With PET-OMat-S (machine-learned potential), we obtain for Ca6ZnAl in I4/mmm (remark: without LO-TO splitting) a highest phonon wavenumber at q = 0 (without LO–TO splitting) of 206 1/cm.

With DFT (PBEsol), we obtain for Mn4FePtNi4 in P4mm (remark: without LO-TO splitting) a highest phonon wavenumber at q = 0 (without LO–TO splitting) of 291 1/cm.

Calculations on ZrPd2Cu in Pmmn with DFT (PBEsol) (remark: without LO-TO splitting) yield a highest phonon wavenumber at q = 0 (without LO–TO splitting) of 216 1/cm.

With DFT (PBEsol), we obtain for Hf5Zn3 in P4/mmm (remark: without LO-TO splitting) a highest phonon wavenumber at q = 0 (without LO–TO splitting) of 178 1/cm.

Calculations on Cs2NaFeH6 in P-3m1 with DFT (PBEsol) (remark: without LO-TO splitting) yield a highest phonon wavenumber at q = 0 (without LO–TO splitting) of 1653 1/cm.

Calculations on CaAuZn3 in I4mm with DFT (PBEsol) (remark: without LO-TO splitting) yield a highest phonon wavenumber at q = 0 (without LO–TO splitting) of 203 1/cm.

Calculations on Cd3Zn3S4Se2 in C2 with Stillinger-Weber (force field) (remark: without LO-TO splitting) yield a highest phonon wavenumber at q = 0 (without LO–TO splitting) of 436 1/cm.

With SevenNet-0 (machine-learned potential), we obtain for CaZrO3 in R-3 (remark: without LO-TO splitting) a highest phonon wavenumber at q = 0 (without LO–TO splitting) of 609 1/cm.

Calculations on Sc4GaGeC2 in P-6m2 with DFT (PBEsol) (remark: without LO-TO splitting) yield a highest phonon wavenumber at q = 0 (without LO–TO splitting) of 567 1/cm.

Calculations on BaPtAl2 in Cmcm with PET-OMAD-S (machine-learned potential) (remark: without LO-TO splitting) yield a highest phonon wavenumber at q = 0 (without LO–TO splitting) of 336 1/cm.

Calculations on Mn3Sn2 in R-3m with r2SCAN meta-GGA (remark: not the ground state; doubtful; without LO-TO splitting) yield a highest phonon wavenumber at q = 0 (without LO–TO splitting) of 248 1/cm.

Calculations on TiAl12 in Im-3 with PET-OMat-S (machine-learned potential) (remark: without LO-TO splitting) yield a highest phonon wavenumber at q = 0 (without LO–TO splitting) of 316 1/cm.

Calculations on Mg2RuGa in P63/mmc with PET-OMAD-S (machine-learned potential) (remark: without LO-TO splitting) yield a highest phonon wavenumber at q = 0 (without LO–TO splitting) of 307 1/cm.

With SevenNet-l3i5 (machine-learned potential), we obtain for Fe13Si2 in C2/m (remark: without LO-TO splitting) a highest phonon wavenumber at q = 0 (without LO–TO splitting) of 334 1/cm.

Calculations on Ba2AuCu in Amm2 with DFT (PBEsol) (remark: without LO-TO splitting) yield a highest phonon wavenumber at q = 0 (without LO–TO splitting) of 125 1/cm.

Calculations on VW2Cr3 in P4/mmm with MACE-MPA-0 (machine-learned potential) (remark: without LO-TO splitting) yield a highest phonon wavenumber at q = 0 (without LO–TO splitting) of 334 1/cm.

Calculations on ordered CdS0.2Se0.8 in I-4 with DFT (PBEsol) (remark: without LO-TO splitting) yield a highest phonon wavenumber at q = 0 (without LO–TO splitting) of 265 1/cm.

Calculations on Co2Ni3Cu2 in I4mm with EAM (force field) (remark: without LO-TO splitting) yield a highest phonon wavenumber at q = 0 (without LO–TO splitting) of 308 1/cm.

With SevenNet-0 (machine-learned potential), we obtain for Ta4C2SbAs in P-6m2 (remark: without LO-TO splitting) a highest phonon wavenumber at q = 0 (without LO–TO splitting) of 459 1/cm.

Calculations on Zr2Ni2Ag in P4/mbm with DFT (PBEsol) (remark: without LO-TO splitting) yield a highest phonon wavenumber at q = 0 (without LO–TO splitting) of 254 1/cm.

With DFT (PBEsol), we obtain for CaMgSc2Zn4 in R-3m (remark: without LO-TO splitting) a highest phonon wavenumber at q = 0 (without LO–TO splitting) of 237 1/cm.

With DFT (PBEsol), we obtain for La2ZnSi in P21/m (remark: without LO-TO splitting) a highest phonon wavenumber at q = 0 (without LO–TO splitting) of 283 1/cm.

With DFT (PBEsol), we obtain for ZrRhAg2 in I4/mmm (remark: without LO-TO splitting) a highest phonon wavenumber at q = 0 (without LO–TO splitting) of 203 1/cm.

Calculations on Pb5S3SeTe in Imm2 with MACE-MPA-0 (machine-learned potential) (remark: without LO-TO splitting) yield a highest phonon wavenumber at q = 0 (without LO–TO splitting) of 234 1/cm.